First-principles data

| Crystal | Space group | System | Functional | Remark | Substitution energy [eV] |
|---|---|---|---|---|---|
| Nb5WC3 | P3m1 | Zr substituting for W, 1 in 4 | PET-OMat-S (machine-learned potential) | - | -0.9 |
| tetragonal Fe6CoSi | P4/mmm | Sb on the Si site (Sb_Si), substitution level 1/4 | r2SCAN meta-GGA | - | 1.6 |
| infinite-layer CaCuO2 | - | Mo on the Cu site (Mo_Cu), substitution level 1/8 | r2SCAN meta-GGA | - | -1.1 |
| HfTi2Te6 | - | V substituting for Ti in a sheet, 1 in 8 | MACE-MPA-0 (machine-learned potential) | - | 1.1 |
| rock-salt MgSe | Fm-3m | Mn on the Mg site (Mn_Mg), substitution level 1/27 | SCAN | doubtful: it includes the strain energy of another functional's geometry | 1.3 |
| trigonal Ag2Zn7 | P-31m | Ni on the Ag site (Ni_Ag), substitution level 1/6 | r2SCAN meta-GGA | - | -0.4 |
| tetragonal FeAlGe | P42/mmc | Cu on the Fe site (Cu_Fe), substitution level 1/8 | DFT (PBEsol) | - | 0.8 |
| Bi2Sb2STe5 | P-1 | Hf substituting for Sb, 1 in 6 | DFT-LDA | doubtful: it includes the strain energy of another functional's geometry | -2.0 |
| cubic Ca6PtO8 | Fm-3m | S on the O site (S_O) (6-fold site), substitution level 1/32 | DFT (PBEsol) | - | 4.0 |
| triclinic CdSnPAs | P1 | Se on the P site (Se_P), substitution level 1/10 | MS1 | doubtful: it includes the strain energy of another functional's geometry | 0.0 |
| HfTaS2Se2 | P3m1 | P substituting for S (next to 3 Hf), 1 in 8 | HSE06+D3(BJ) | doubtful: it includes the strain energy of another functional's geometry | 2.5 |
| Cu3Au-type Ni3Sn | - | Be on the Ni site (Be_Ni), substitution level 1/24 | DFT (PBEsol) | - | 0.1 |
| monoclinic Nb4AsP3 | Pm | Ge on the As site (Ge_As) (site 2 of 2), substitution level 1/4 | r2SCAN meta-GGA | - | 1.2 |
| wurtzite-stannite Cu2ZnSiSe4 | - | Pb on the Si site (Pb_Si), substitution level 1/4 | optB86b-vdW | doubtful: it includes the strain energy of another functional's geometry | 1.0 |
| trigonal Cd2STe | P3m1 | As on the S site (As_S) (site 2 of 3), substitution level 1/9 | DFT (PBEsol) | - | 1.7 |
| triclinic Ga4Al3As7 | P1 | Ge on the Ga site (Ge_Ga) (site 2 of 2), substitution level 1/8 | MACE-MPA-0 (machine-learned potential) | - | 0.9 |